Simulation summary

Task: estimate the LC-ωPBE-D3(BJ)/SMD//B3LYP-D4 result for the aqueous-phase hydrolysis of the Si-C linkage by H3O⁺ in the Si(OH)3-CH3 cluster representing a low-κ organosilicate dielectric (1 further explicit water, etchant at 1 mol/L, dissociative path) (remark: this method missed its lab check; the change with temperature is unreliable; with so few waters the barrier may be far off).
Answer: log10(k_Eyring/s⁻¹) per bond at 80 °C with 1 mol/L etchant -12.1 and log10(k_Eyring/s⁻¹) per bond at 160 °C with 1 mol/L etchant -8.8